DFT results

r2SCAN+rVV10 predicts that Se-site In in free-standing 1T-PtSe2 single layer has a charge state with the lowest formation energy at midgap EF of 0.00 e.